A C atom (in a molecule with no bond to the surface; bonded to H and 2 C) of intact adsorbed acetylacetone (enol) on α-cristobalite SiO2(101) surface with 4.9 single silanol groups per nm² (surface concentration Γ = 0.61 nm⁻²) was studied in PBEsol ΔSCF on r2SCAN+rVV10 geometries (remark: its lab check passed, but had no case like this), where its core-level C 1s binding energy (from the vacuum level of the adsorbate-free surface, calibrated to one measured line) equals 290.38 eV. Within transition-state theory on r2SCAN+rVV10, the etch step (*Ge)3GeH + CF2(g) → (*Ge)2GeH-CF2-*Ge (CF2 inserting into the Ge-Ge back bond) on Ge(111), with one H on each top Ge atom (1.25 nm² cell) (remark: this method missed its lab check on barriers) is found to have a log10 of the rate of crossing the barrier in s⁻¹ (from the gas at 1 Torr, per free site, 25 °C) of -8.7, a log10 of the rate of crossing the barrier in s⁻¹ (from the gas at 1 Torr, per free site, 250 °C) of -4.4, a log10 of the rate of crossing the barrier in s⁻¹ (from the gas at 1 Torr, per free site, 600 °C) of -2.0 and a log10 of the rate constant of crossing the barrier in s⁻¹ (from the adsorbed state, 25 °C) of -0.6. Within DD-r2SCAN, the W_Hf defect in monoclinic HfO2 (total spin moment of 2 μB in the -2 charge state and 1 μB in the -3 charge state, with a metastable structure in the -2 charge state) (remark: one charge is never the lowest (negative U); the same atoms are lower as another defect; one vibration describes it poorly; from an extrapolated curve; such values missed their lab check) is found to have a Huang Rhys factor (charge -3, from the geometry of charge -2) of 92. Within HSE06 (partly with r2SCAN force constants) + T-matrix and Boltzmann transport, O on Ge's site in zinc-blende GeSi (F-43m) (ordered model, neutral, O relaxed off the site, like an interstitial beside a vacancy, 1e20 defects/cm³) (remark: the same calculation in r2SCAN missed its lab check; from a small supercell, whose images affect the defect strongly; the real, disordered material conducts heat much less well) is found to have a mean phonon-defect scattering rate from the mass change alone (0.5 THz) of 0.0056 ns⁻¹, a mean phonon-defect scattering rate from the mass change alone (1 THz) of 0.089 ns⁻¹, a mean phonon-defect scattering rate from the mass change alone (1.5 THz) of 0.46 ns⁻¹, a mean phonon-defect scattering rate from the mass change alone (2 THz) of 1.5 ns⁻¹, a mean phonon-defect scattering rate from the mass change alone (3 THz) of 13 ns⁻¹ and a mean phonon-defect scattering rate from the mass change alone (4 THz) of 53 ns⁻¹.